Calculated properties

TaW2N3 in R32 by PBEsol → formation enthalpy -0.66 eV/atom
CaLaS2 in P4/mmm by PBEsol → electronic DOS in a window of about ±0.2 eV centered on the Fermi energy 0.305 states/eV per atom, mean Fermi velocity ⟨vF⟩ 7.333 10⁵ m/s, GH 43.20 GPa, VRH Young's modulus 109.0 GPa, single-crystal elastic constant C11 129.5 GPa, single-crystal elastic constant C12 78.07 GPa
Cu₅Co in C2/m, no. 12 by SevenNet-l3i5 (machine-learned potential) → V/N 11.7 Å3/atom
Zn₆S₅Se in Pmm2, no. 25 by r2SCAN → V/N 20.1 Å3/atom
Zr₂CuN in R3m, no. 160 by PBEsol → V/N 15.1 Å3/atom
Lu₂S in P4/nmm, no. 129 by MACE-MPA-0 (machine-learned potential) (remark: without LO-TO splitting) → highest-frequency Γ mode without LO–TO splitting 270 cm-1
PtTiSe₄ in P-3m1, no. 164 by optB88-vdW → wavenumber of the lowest-lying optical phonon at the Brillouin zone centre (negative if imaginary) 21.61 cm-1
L10 NiFe in P4/mmm, -3% uniaxial strain along [100] by TPSS → magnetic moment 1.59 μB per atom [measured: unstrained Fe0.5Ni0.5 (alloy, Fm-3m): saturation moment per atom = 1.56 μB (single crystal, 300 K, disordered, volume magnetization)]
YCaB₂O₆ in R-3, no. 148, at the lattice parameters of BaYB₂O₆ by rMS-RPBEl (remark: doubtful: the average over energy may be far from the value at the Fermi level itself, and can even change the other way) → electronic DOS in a window of about ±0.2 eV centered on the Fermi energy 0.831 states/eV per atom
PdPt₂Ir in P4/mmm, no. 123 by r²SCAN+rVV10 → electronic DOS in a window of about ±0.2 eV centered on the Fermi energy 1.592 states/eV per atom, mean Fermi velocity ⟨vF⟩ 3.108 10⁵ m/s
K2Na2MgZn3P4 in Fmm2, +2% uniaxial strain along [100] by HSE06 (remark: without LO-TO splitting) → highest-frequency Γ mode without LO–TO splitting 337 cm-1
Pd₇Co in I4/mmm, no. 139 by EAM (force field) → GH 55.45 GPa, VRH Young's modulus 152.3 GPa, single-crystal elastic constant C11 243.5 GPa, single-crystal elastic constant C12 180.1 GPa, single-crystal elastic constant C13 178.4 GPa, single-crystal elastic constant C33 241.9 GPa